Simulation summary

Crystal & Case & Method & Remark & Result \\
\hline
single Ru adatom at a close-packed step of Ni(100) & - & RPBE & the adatom is metastable, as it's lower once it enters or rearranges the surface & minimum Ni distance at the step's foot 2.44 Å; Bader charge at the step's foot -0.01 e; unsigned Hirshfeld atomic spin moment at the foot of the step 2.13 Bohr magnetons \\
amorphous phase of TiSi2O6 & one CO2 molecule, at one cell's bottleneck, in a ring of 7 Si and 7 O atoms, centred 1.74 Å from the nearest atom of the undisturbed glass, closest contact C to O 2.56 Å & rev-vdW-DF2 on r2SCAN+rVV10 geometries & not checked against measurements; a learned potential made the glass; for the intact gas, which may also react with the glass & energy barrier for permeation from the gas phase to the highest saddle point on the most favourable path through the glass 1.10 eV; E_TS − E_min for diffusion (TS: highest point of the easiest path through the glass, min: lowest-energy site) 1.59 eV \\